Calculated properties

| crystal | system | theory | F_restore on the departing fragment, t = 117.97 fs [eV/Å] | F_restore on the departing fragment, t = 154.83 fs [eV/Å] | F_restore on the departing fragment, t = 209.59 fs [eV/Å] | F_restore on the departing fragment, t = 270.78 fs [eV/Å] | F_restore on the departing fragment, t = 321.13 fs [eV/Å] |
|---|---|---|---|---|---|---|---|
| rearranged form of bare monoclinic HfO2(001), then modified (O replaced by S: 2.8 per nm²) | recoil ejection of Hf from the surface, kick along the outward normal to the Hf atom, which has 4 Hf-O and 2 Hf-S bonds to the surface and lies 1.16 Å below the highest atom, 1.06 nm² cell at 0 K, one trajectory after a recoil of 16.98 eV, the departing fragment being the kicked atoms with any ligands that hung on them, less any that have broken away | r2SCAN molecular dynamics | 5.17 | 2.15 | -0.57 | -2.80 | 2.09 |